Computed values

monoclinic SnSSe in C2/m, no. 12 | DFT-LDA | E<sub>form</sub> -0.41 eV/atom
L12 Pt<sub>3</sub>In | r²SCAN | E<sub>form</sub> -0.43 eV/atom
trigonal TiNbFe<sub>4</sub> in P3m1, no. 156 | GGA-PBE | E<sub>form</sub> -0.21 eV/atom
hexagonal LiCo<sub>2</sub>Tl in P6<sub>3</sub>/mmc, no. 194 | GGA-PBEsol | E<sub>form</sub> 0.33 eV/atom